| Formula | Space group | Case | Theory | Calculated band gap [eV] |
|---|---|---|---|---|
| LiHg2BSe4 | I-4 | -3% biaxial strain in the (001) plane | r2SCAN | 1.21 |